DFT results

Task: estimate the DFT (PBEsol) result for BiO9ScSn2Sr2 (Cmmm, orthorhombic).
Answer: median photon energy hν for optical transitions 6.311 eV

Q: What does DFT (PBEsol) give for Mg3S3TeZn (Pm, monoclinic)?
A: The median photon energy hν for optical transitions is 5.856 eV.

Q: What does DFT (PBEsol) give for NO2ScZr (Imma, orthorhombic)?
A: The median photon energy hν for optical transitions is 4.120 eV.

Task: estimate the DFT (r2SCAN) result for cadmium metaniobate (C2/m, monoclinic) (ε_biax = -3.6% in the (001) plane, all other strains zero).
Answer: median photon energy hν for optical transitions 8.060 eV, energy relative to the unstrained structure 37.05 meV atom⁻¹ and mean in-plane stress (negative in compression) -12.58 GPa